Simulation summary

| Crystal | Space group | System | Functional | Median phonon group velocity (heat-carrying modes, κ_max direction) [km/s] | Median phonon lifetime (heat-carrying modes, κ_max direction) [ps] |
|---|---|---|---|---|---|
| orthorhombic Ag2O3 (silver(III) oxide) | Fdd2 | at a temperature of 600 K | DFT (r2SCAN) | 2.0 | 12 |